Formula  Symmetry  System  Functional  Remark  Surface energy per unit area [J/m²]
L10 MgIn  -  (100)-oriented surface  r2SCAN+rVV10  -  0.78
Hf2Ti3RhSb3  P63/mcm  (11-22) surface  PBEsol  -  1.34
K2Sn2Se3  #199  (100)-oriented surface  r2SCAN  perhaps lowered by a distortion  0.30
DyPaNi2B8  #139  (211)-oriented surface, no spin  r2SCAN  -  2.51
AlAs (aluminum arsenide)  #136  (110)-oriented surface  r2SCAN+rVV10  -  0.90
Na4(CN)2(CN2)  #122  (001)-oriented surface  r2SCAN  -  0.16
Ag3CdIn4  #38  (011)-oriented surface  r2SCAN+rVV10  -  0.59
BeAlRhSe4  Imma  (001) surface  r2SCAN  -  0.62
TiSi2C3  #160  (10-17)-oriented surface  r2SCAN  may be polar  2.52
La2NiIr3  #166  (0001)-oriented surface, no spin  r2SCAN  -  1.58
Li2AgSb  #216  (110)-oriented surface  r2SCAN+rVV10  -  0.67
GdMnCoCu3  #38  (001)-oriented surface  r2SCAN  -  1.46
TlCuZn2As2S6  I-42m  (100) surface  r2SCAN  -  0.36
Ca5Sm2Rh  #12  (60-1)-oriented surface  PBEsol  -  0.56
Hf2Ti3NbN6  #12  (131)-oriented surface  r2SCAN  -  1.48
GeSi15C16  #111  (100)-oriented surface  r2SCAN  -  3.20
ScAsS  P4/nmm  (101) surface  r2SCAN  -  0.55
Ta2Nb4PtAl  Pmmm  (211) surface  r2SCAN  -  2.41
Li3InP2  #137  (001)-oriented surface  r2SCAN  -  0.58
CdZn3Sb8  #4  (013)-oriented surface  r2SCAN+rVV10  may be polar  0.55
MgCuSb  #120  (001)-oriented surface  r2SCAN+rVV10  may be polar  0.80
Hf3CN  #148  (10-17)-oriented surface  r2SCAN  -  2.46
WRuB4  #51  (001)-oriented surface  r2SCAN  -  2.59
Ta2Ru4ZnSn  R-3m  (11-23) surface  r2SCAN  -  2.78